{"compound": "intermetallic V3Cr2Ru(1 1 0) surface", "space_group": "No. 123", "system": "4.1 Å thick", "method": "DFT-HSE06", "density of states N(E) averaged over approximately EF ± 0.2 eV [states/eV per atom]": 0.939}
{"compound": "intermetallic La2YNi", "space_group": "No. 99", "method": "SOGGA", "density of states N(E) averaged over approximately EF ± 0.2 eV [states/eV per atom]": 1.335, "average Fermi velocity [10⁵ m/s]": 2.954}
{"compound": "francium tantalum chloride (Fr2TaCl6)", "space_group": "No. 225", "system": "(1 1 1) face, 12.0 Å thick", "method": "r2SCAN+SOC", "density of states N(E) averaged over approximately EF ± 0.2 eV [states/eV per atom]": 1.103}
{"compound": "intermetallic AuPd2InSn2", "space_group": "No. 164", "method": "DFT-PBEsol", "density of states N(E) averaged over approximately EF ± 0.2 eV [states/eV per atom]": 0.371}
{"compound": "hafnium molybdenum nitride (HfMoN)", "space_group": "No. 129", "system": "(1 1 0) face, 9.0 Å thick", "method": "r2SCAN+rVV10+SOC", "density of states N(E) averaged over approximately EF ± 0.2 eV [states/eV per atom]": 0.311}
{"compound": "calcium lanthanum telluride (CaLa4Te5)", "space_group": "No. 139", "method": "HISS", "density of states N(E) averaged over approximately EF ± 0.2 eV [states/eV per atom]": 0.452}
{"compound": "intermetallic Mg5Cu4Zn(1 1 0) surface", "space_group": "No. 123", "system": "8.8 Å thick", "method": "optPBE-vdW", "density of states N(E) averaged over approximately EF ± 0.2 eV [states/eV per atom]": 0.330}
{"compound": "intermetallic Mg5In6Al(0 0 1) surface", "space_group": "No. 71", "system": "13.6 Å thick", "method": "DFT-r2SCAN", "density of states N(E) averaged over approximately EF ± 0.2 eV [states/eV per atom]": 0.418}
{"compound": "Y6P5As(0 1 0) surface", "space_group": "No. 12", "system": "6.0 Å thick", "method": "HSEsol", "density of states N(E) averaged over approximately EF ± 0.2 eV [states/eV per atom]": 0.243}
{"compound": "yttrium germanide (YGe3)", "space_group": "No. 63", "method": "DFT-HSE06", "density of states N(E) averaged over approximately EF ± 0.2 eV [states/eV per atom]": 0.262}
{"compound": "intermetallic TiAuAl", "system": "(11-20)-oriented slab, around 9 Å in thickness", "method": "DFT-PBEsol", "density of states N(E) averaged over approximately EF ± 0.2 eV [states/eV per atom]": 0.978}
{"compound": "nickel tin antimonide (Ni3Sn2Sb2)", "space_group": "No. 8", "system": "(0 1 0) face, 6.0 Å thick", "method": "DFT-HSE06", "density of states N(E) averaged over approximately EF ± 0.2 eV [states/eV per atom]": 0.398}
{"compound": "intermetallic MnRhCoZn(1 1 0) surface", "space_group": "No. 216", "system": "6.1 Å thick", "method": "DFT-PBEsol", "density of states N(E) averaged over approximately EF ± 0.2 eV [states/eV per atom]": 1.120, "near-EF spin polarization [%]": 25.98, "largest atomic spin magnetic moment [Bohr magnetons]": 3.364}
{"compound": "intermetallic Sc3Ru2Pt(1 1 0) surface", "space_group": "No. 123", "system": "9.1 Å thick", "method": "DFT-r2SCAN", "density of states N(E) averaged over approximately EF ± 0.2 eV [states/eV per atom]": 0.748}
{"compound": "ScTi2Ru3", "space_group": "P4/mmm", "method": "HISS", "density of states N(E) averaged over approximately EF ± 0.2 eV [states/eV per atom]": 0.277}
{"compound": "intermetallic V2WRh(1 1 0) surface", "space_group": "No. 123", "system": "6.4 Å thick", "method": "HISS+SOC", "density of states N(E) averaged over approximately EF ± 0.2 eV [states/eV per atom]": 0.521}
{"compound": "VW3", "space_group": "Fm-3m", "method": "DFT-PBEsol", "density of states N(E) averaged over approximately EF ± 0.2 eV [states/eV per atom]": 0.417, "average Fermi velocity [10⁵ m/s]": 7.066}
{"compound": "scandium zirconium oxide (Sc2ZrO)", "space_group": "No. 194", "system": "(10-10) face, 5.4 Å thick", "method": "vdW-DF3-opt1", "remark": "doubtful: the average over energy may be far from the value at the Fermi level itself, and can even change the other way", "density of states N(E) averaged over approximately EF ± 0.2 eV [states/eV per atom]": 1.082}
{"compound": "InGaTe", "space_group": "P3m1", "method": "WC", "density of states N(E) averaged over approximately EF ± 0.2 eV [states/eV per atom]": 0.329, "average Fermi velocity [10⁵ m/s]": 7.901}
{"compound": "intermetallic TaCo(10-10) surface", "space_group": "No. 194", "system": "4.3 Å thick", "method": "DFT-r2SCAN", "density of states N(E) averaged over approximately EF ± 0.2 eV [states/eV per atom]": 0.946, "near-EF spin polarization [%]": -42.42, "largest atomic spin magnetic moment [Bohr magnetons]": 1.691}
{"compound": "intermetallic Zr4TiIn3(1 0 0) surface", "space_group": "No. 139", "system": "8.7 Å thick", "method": "DFT-HSE06", "density of states N(E) averaged over approximately EF ± 0.2 eV [states/eV per atom]": 0.773}
{"compound": "intermetallic WRu3", "space_group": "No. 139", "method": "DFT-HSE06", "density of states N(E) averaged over approximately EF ± 0.2 eV [states/eV per atom]": 0.639}
{"compound": "intermetallic Ba2Au3(11-20) surface", "space_group": "No. 166", "system": "11.9 Å thick", "method": "WC", "density of states N(E) averaged over approximately EF ± 0.2 eV [states/eV per atom]": 0.480}
{"compound": "Al2B3As3Sb2(0 1 0) surface", "space_group": "No. 44", "system": "7.5 Å thick", "method": "r2SCAN+D3(BJ)", "remark": "doubtful: the cells may differ in a second way, such as a distortion that only some of them made, so their differences needn't come from the stated change", "density of states N(E) averaged over approximately EF ± 0.2 eV [states/eV per atom]": 0.177}
{"compound": "intermetallic Au3GaSn", "space_group": "No. 11", "method": "r2SCAN-L", "density of states N(E) averaged over approximately EF ± 0.2 eV [states/eV per atom]": 0.344}
{"compound": "Ti3V2C5", "system": "(010) film, about 8 Å thick", "method": "DFT-PBEsol", "density of states N(E) averaged over approximately EF ± 0.2 eV [states/eV per atom]": 0.267}
{"compound": "intermetallic TiVMoCo(1 1 0) surface", "space_group": "No. 99", "system": "10.6 Å thick", "method": "DFT-r2SCAN", "density of states N(E) averaged over approximately EF ± 0.2 eV [states/eV per atom]": 0.964}
{"compound": "intermetallic MgScAu2(11-20) surface", "space_group": "No. 194", "system": "11.3 Å thick", "method": "DFT-HSE06", "density of states N(E) averaged over approximately EF ± 0.2 eV [states/eV per atom]": 0.544}
{"compound": "Nb2SC MAX phase", "method": "DFT-r2SCAN", "density of states N(E) averaged over approximately EF ± 0.2 eV [states/eV per atom]": 0.424}
{"compound": "Au4Ag3Al", "space_group": "P4/mmm", "system": "(110) surface, 4.2 Å film", "method": "DFT-PBEsol", "remark": "doubtful", "density of states N(E) averaged over approximately EF ± 0.2 eV [states/eV per atom]": 0.385}
{"compound": "omega-phase titanium(10-11) surface", "system": "6.8 Å thick", "method": "DFT (LDA)", "density of states N(E) averaged over approximately EF ± 0.2 eV [states/eV per atom]": 1.884}
{"compound": "intermetallic MgAu4Zn2Al(10-10) surface", "space_group": "No. 166", "system": "5.2 Å thick", "method": "DFT-HSE06", "remark": "doubtful", "density of states N(E) averaged over approximately EF ± 0.2 eV [states/eV per atom]": 0.250}